At the GFN1-xTB (tight binding) level, In2PAs [No. 156] (remark: without LO-TO splitting) shows a highest zone-center phonon frequency of 345 cm-1.